MgZn4S3Se2 (#160), +2.4% uniaxial strain along [1-100], other dimensions held; AM05; CBM effective mass: 0.15 mₑ
HfSnSe4 (#164); r²SCAN+rVV10; CBM effective mass: 0.37 mₑ
GaInAlN3 (Imm2), on the lattice of ScInAlN3; DFT-PBEsol; CBM effective mass: 0.28 mₑ
Na3SbS3 (#161), at 2 GPa; DFT-PBEsol; CBM effective mass: 1.34 mₑ